First-principles data

rev-vdW-DF2 run on reaction Ru(cymene)(tmm)* → Ru(CH2C(CH)CH2)(cymene)* + H* on Ru(0001) precovered with 5.0 O per nm², 1.59 nm² cell, cymene: p-cymene, tmm: trimethylenemethane (remark: this method missed its lab check on clean surfaces' barriers; the barrier may be too low, as DFT didn't follow the whole path; any barrier to entering the layer is left out) finished: apparent activation energy relative to the gas-phase reactant = -0.94 eV